{"formula": "Li3Pu2Br8", "sg": "P-1", "xc": "HSE06", "theoretical direct gap Eg^dir [eV]": 0.37}
{"formula": "C7H4Cl2N4", "sg": "P2_1/c, No. 14", "xc": "r2SCAN+rVV10", "cell volume per atom [Å^3/atom]": 11.9}